Simulation summary

- CdZrF6 (P-31c), -1% biaxial strain in the (0001) plane: hybrid DFT (HSE06) calculated smallest direct gap 8.129 eV